Compound  Method  Remark  Result
Ti_i (intralayer) in free-standing monolayer 2H-MoTe2  hybrid DFT (HSE06)  not checked against measurements  ΔHf for q = 0 with hcp Ti as the reservoir 0.28 eV
H adsorbed on a freestanding phosphorene monolayer  hybrid DFT (HSE06)  not checked against measurements  ΔHf(q = 0) vs H2 gas 1.06 eV
Cr on Se's site in free-standing monolayer 2H-MoSe2  r2SCAN+rVV10  not checked against measurements  formation energy when neutral (from bcc Cr and solid Se) 3.70 eV
W substituting for N in free-standing single-layer h-BN  r2SCAN+rVV10  depends on the cell's size; not checked against measurements  formation energy when neutral (from bcc W and N2 gas) 11.61 eV
Mo_Hf in free-standing monolayer 1T-HfS2  r2SCAN+rVV10  not checked against measurements  formation energy when neutral (from bcc Mo and hcp Hf) 4.07 eV
Mg_Sn in free-standing monolayer 1T-SnSe2  r2SCAN+rVV10  a lower bound, as the guest's own compounds aren't counted; not checked against measurements  neutral defect formation energy under Sn-rich conditions, with μ_Mg referenced to hcp Mg -0.26 eV; neutral defect formation energy under Se-rich conditions, with μ_Mg referenced to hcp Mg -1.37 eV
Cl_Se in free-standing monolayer 1T-HfSe2  r2SCAN+rVV10  depends on the cell's size; not checked against measurements  neutral defect formation energy referenced to Cl2 gas and solid Se -0.57 eV
V_S defect in a suspended 1T-SnS2 monolayer  r2SCAN+rVV10  not checked against measurements  neutral formation energy referenced to α-S 2.10 eV; E_f (q = 0, Sn-rich) 1.41 eV; E_f (q = 0, S-rich) 2.10 eV
Sb on Sn's site in free-standing monolayer SnO  hybrid DFT (HSE06)  a lower bound, as the guest's own compounds aren't counted; not checked against measurements  neutral defect formation energy under Sn-rich conditions, with μ_Sb referenced to solid Sb 1.75 eV; neutral defect formation energy under O-rich conditions, with μ_Sb referenced to solid Sb -0.60 eV
Mo on W's site beside a vacancy of S in free-standing monolayer 2H-WS2  rev-vdW-DF2  not checked against measurements  formation energy when neutral (from bcc Mo, bcc W and α-S) 2.74 eV
Ru on Mo's site beside a vacancy of S in free-standing monolayer 2H-MoS2  hybrid DFT (HSE06)  a hybrid suits the metal reservoir poorly; a lower bound, as the guest's own compounds aren't counted; not checked against measurements  neutral defect formation energy under Mo-rich conditions, with μ_Ru referenced to hcp Ru 2.58 eV; neutral defect formation energy under S-rich conditions, with μ_Ru referenced to hcp Ru 1.12 eV
Nb on Zr's site in free-standing monolayer 1T-ZrSe2  rev-vdW-DF2  a lower bound, as the guest's own compounds aren't counted; not checked against measurements  E_f (q = 0, Zr-rich, μ_Nb = μ(bcc Nb)) 2.10 eV; E_f (q = 0, Se-rich, μ_Nb = μ(bcc Nb)) -1.80 eV